DFT results

At the ωB97X-D3(BJ) level, the gas-phase protolysis Cu(iPr-amd) + HN(CH3)2 → Cu(N(CH3)2) + HiPr-amd (HiPr-amd: N,N'-diisopropylacetamidine, iPr-amd: N,N'-diisopropylacetamidinate) shows an entropy change of the reaction at 298 K and 1 bar of 16.2 J/(mol K) and a change in zero-point energy on reaction of -0.7 kJ mol⁻¹.
According to ωB97X-D3(BJ), the gas-phase reaction AlCl₂F + HF → AlClF₂ + HCl has an entropy change of the reaction at 298 K and 1 bar of 1.5 J/(mol K) and a change in zero-point energy on reaction of -4.1 kJ mol⁻¹.
At the ωB97X-D3(BJ) level, the gas-phase protolysis RhCl(PF3)2 + (CH3)3CNH2 → Rh((CH3)3CNH)(PF3)2 + HCl shows an entropy change of the reaction at 298 K and 1 bar of -32.3 J/(mol K) and a change in zero-point energy on reaction of -12.8 kJ mol⁻¹.
At the ωB97X-D3(BJ) level, the gas-phase ligand exchange Ni(acac)2 + AlI3 → Ni(acac)I + Al(acac)I2 (acac: acetylacetonate) (remark: a ground state's spin is unsure) shows an entropy change of the reaction at 298 K and 1 bar of 3.6 J/(mol K) and a change in zero-point energy on reaction of 2.5 kJ mol⁻¹.
At the ωB97X-D3(BJ) level, the gas-phase oxidative addition Rh(hfac)(CO)2 + H2O → RhH(hfac)(OH)(CO)2 (hfac: hexafluoroacetylacetonate) shows an entropy change of the reaction at 298 K and 1 bar of -143.8 J/(mol K) and a change in zero-point energy on reaction of 3.7 kJ mol⁻¹.
According to ωB97X-D3(BJ), the protonolysis reaction WCl₅ + CH₃C(O)OH → W(CH₃C(O)O)Cl₄ + HCl in the gas phase has an entropy change of the reaction at 298 K and 1 bar of -30.4 J/(mol K) and a change in zero-point energy on reaction of -11.2 kJ mol⁻¹.
According to ωB97X-D3(BJ), the gas-phase silylation Pt(MeCp)(CH3)3 + SiHCl3 → Pt(SiCl3)(MeCp)(CH3)2 + CH4 has an entropy change of the reaction at 298 K and 1 bar of -35.0 J/(mol K) and a change in zero-point energy on reaction of 1.9 kJ mol⁻¹.
At the ωB97X-D3(BJ) level, the gas-phase reaction ZrCl₃F + HF → ZrCl₂F₂ + HCl shows an entropy change of the reaction at 298 K and 1 bar of 6.7 J/(mol K) and a change in zero-point energy on reaction of -4.5 kJ mol⁻¹.